Within r2SCAN ΔSCF on r2SCAN+rVV10 geometries, a Cl atom (in Cl5Si2; bonded to Si; one of 5 alike) of the adsorbed product of the step Ge-H* + Si2Cl6 → Ge-Si(SiCl3)Cl2* + HCl (SiCl3 = trichlorosilyl) on Ge(100)-(2×1) with the dangling bond of every dimer atom saturated by one H (0.78 nm⁻² coverage) (remark: not checked against measurements; the product may have lower forms) is found to have a chemical shift ΔEb of the chlorine 2p3/2 binding energy relative to chlorine bonded to silicon in Si2Cl6 vapour of -1.55 eV, a ΔBE_initial(Cl 2p3/2) vs. Cl bonded to Si in Si2Cl6(g) of -0.31 eV and an electronic relaxation part of the chlorine 2p3/2 XPS shift, referenced to Cl attached to Si in Si2Cl6 vapour of -1.24 eV.
The O-La pair (O_{F}–La_{Ca}) in alpha-CaF2 (charge-state-specific ground-state geometry) was studied in HSE06 hybrid DFT (remark: not checked against measurements), where its ΔV_rel (q = +1, EF = EV) equals 12.1 Å3 and its relaxation volume for q = +1, EF at the CBM equals 24.3 Å3.
Within rev-vdW-DF2, a bilayer of H-MoSeTe (Se-Mo-Te from the bottom) in AbA CbC stacking (stacking sequence read from the bottom up, capital letters denote anions) (remark: not checked against measurements) is found to have an electrostatic potential offset between vacuum plateaus (top minus bottom) of 1233.6 mV, an interlayer C-mode frequency (rigid-layer approximation) of 11.3 cm-1 and a rigid-layer breathing mode frequency of 24.7 cm-1.
Ca on the Bi site (Ca_{Bi}) in rhombohedral Bi2Se3 was studied in DD-RSH-CAM + a hydrogenic model with r2SCAN's band mass (remark: spin-orbit coupling matters here, and is left out; this method missed its lab check), where its (0/−1) charge transition level above the VBM equals 0.00 eV and its (0/−1) charge transition level below the CBM equals 0.75 eV.